When Hf(NMe2)4 adsorbed on fluorinated anatase TiO2(001), with 4.7 terminal F per nm² (coverage 0.78 per nm², intact) is calculated with r²SCAN+rVV10 (remark: the real surface's reconstruction is left out; at best metastable, as a reacted form is lower in r2SCAN+rVV10), the surface distortion energy is 1.77 eV, the energy cost of distorting the adsorbate from its free geometry to its adsorbed geometry is 1.99 eV, the adsorbate-surface interaction energy relative to the deformed fragments is -6.83 eV and the non-local van der Waals contribution to the adsorption energy is -1.09 eV.
When Ta(NMe2)5 adsorbed on bare Pt(111) (coverage 0.94 per nm², intact) is calculated with r²SCAN+rVV10 (remark: partly dissociated, with a bond stretched by over 18%), the surface distortion energy is 0.85 eV, the energy cost of distorting the adsorbate from its free geometry to its adsorbed geometry is 5.00 eV, the adsorbate-surface interaction energy relative to the deformed fragments is -8.01 eV and the non-local van der Waals contribution to the adsorption energy is -1.73 eV.
When Ru(EtCp)2 adsorbed on bare GaAs(110) (coverage 0.74 per nm², intact) is calculated with r²SCAN+rVV10, the surface distortion energy is 0.08 eV, the energy cost of distorting the adsorbate from its free geometry to its adsorbed geometry is 0.07 eV, the adsorbate-surface interaction energy relative to the deformed fragments is -1.00 eV and the non-local van der Waals contribution to the adsorption energy is -0.61 eV.
When HNMe2 adsorbed on Ge(111), with one Cl on each top Ge atom (molecular adsorbate, areal density 0.80 nm⁻²) is calculated with r²SCAN+rVV10 (remark: the gap nearly closes, so it's sensitive to the cell and method), the surface distortion energy is 0.00 eV, the energy cost of distorting the adsorbate from its free geometry to its adsorbed geometry is 0.00 eV, the adsorbate-surface interaction energy relative to the deformed fragments is -0.26 eV and the non-local van der Waals contribution to the adsorption energy is -0.16 eV.
We ran r²SCAN+rVV10 on MeOH adsorbed on bare amorphous HfO2 (molecular adsorbate, areal density 0.84 nm⁻²) (remark: one small patch, and a learned potential made the glass; at best metastable, as a reacted form is lower in r2SCAN+rVV10) and found that its surface distortion energy is 0.42 eV, its energy cost of distorting the adsorbate from its free geometry to its adsorbed geometry is 0.08 eV, its adsorbate-surface interaction energy relative to the deformed fragments is -2.33 eV, its non-local van der Waals contribution to the adsorption energy is -0.22 eV, its ΔZPE_ads is 0.06 eV and its ω_max of the adsorbate (harmonic) is 3166 cm^-1.
We ran r²SCAN+rVV10 on Hf(NMe2)4 adsorbed on bare rutile GeO2(110) (molecular adsorbate, areal density 0.93 nm⁻²) (remark: at best metastable, as a reacted form is lower in r2SCAN+rVV10) and found that its surface distortion energy is 0.82 eV, its energy cost of distorting the adsorbate from its free geometry to its adsorbed geometry is 2.24 eV, its adsorbate-surface interaction energy relative to the deformed fragments is -5.52 eV and its non-local van der Waals contribution to the adsorption energy is -1.09 eV.
When Zr(NEtMe)4 adsorbed on Si(111), with one Cl on each top Si atom (molecular adsorbate, areal density 0.65 nm⁻²) is calculated with r²SCAN+rVV10 (remark: the gap nearly closes, so it's sensitive to the cell and method), the surface distortion energy is 0.00 eV, the energy cost of distorting the adsorbate from its free geometry to its adsorbed geometry is 0.06 eV, the adsorbate-surface interaction energy relative to the deformed fragments is -0.73 eV and the non-local van der Waals contribution to the adsorption energy is -0.56 eV.